First-principles data

When PtAs2 (Pa-3) is measured, the thermal conductivity is 40 W/(m K) (300 K). With PET-MAD-S 1.6 (machine-learned potential), we obtain for sperrylite (platinum diarsenide) an orientation-averaged phonon thermal conductivity at 300 K of 22.09 W/(m K) and an average lattice thermal conductivity of the isotopically pure crystal at 300 K of 22.20 W/(m K).